Compound  Symmetry  Method  Result
SrRbCsSi4  P213, no. 198  r²SCAN  density 3.06 g/cm³; energy above competing phases 30 meV/atom; cohesive energy 3.36 eV/atom
MgMoO  Ima2  r²SCAN  density 5.53 g/cm³; energy above competing phases 908 meV/atom; cohesive energy 4.47 eV/atom; states at Fermi level 0.33 per eV per atom